When Zr$_{2}$HfS$_{2}$Se$_{4}$ (P3m1) is calculated with rev-vdW-DF2, the median photon energy hν for optical transitions is 2.461 eV. When YI$_{3}$ (P6$_{3}$/m) (on the lattice of NpI3) is calculated with r2SCAN, the softest optical mode frequency at q = 0 (negative if unstable) is 35.43 1/cm. We ran r2SCAN on BaCu2TiS4 (I222) and found that its formation energy from the elements is -1.29 eV/atom. When Mg$_{2}$NiAl (P6$_{3}$/mmc) (+1.5% uniaxial strain along [1-100]) is calculated with MS-PBEl, the N(E) within ~0.2 eV of E$_{F}$ is 0.347 states/eV per atom. We ran LAK on TiRhCuSn (F-43m) and found that its average volume per atom is 16.0 Å³ per atom. We ran PBEsol on LaY$_{2}$RhPd$_{2}$Al$_{3}$ (Amm2) (+3% uniaxial strain along [001]) and found that its N(E) within ~0.2 eV of E$_{F}$ is 0.669 states/eV per atom. When Ru$_{3}$Cu$_{2}$Co$_{2}$ (C2/m) is calculated with WC, the N(E) within ~0.2 eV of E$_{F}$ is 1.133 states/eV per atom, the degree of spin polarisation around E$_{F}$ is -14.24 % and the highest spin moment of any atom is 1.191 Bohr magnetons. Experiment gives SiO2 (amorphous) an electron mass of 0.5 m_e (film, tunnelling effective mass, thermally grown thin oxide, Fowler-Nordheim tunnelling). We ran N12 on coesite (SiO2) (C2/c) (+1.6% biaxial strain in the (010) plane, other dimensions held) and found that its average electron effective mass is 0.51 mₑ.